Calculated properties

Compound; Space group; Case; Method; Average electron effective mass [m_e]
SrSnS2; P2_1/m, no. 11; -; optB86b-vdW; 0.26
Bi2Sb4S4Te5; Cm, no. 8; two-dimensional (2D) nanosheet, 1L; r2SCAN+rVV10; 0.15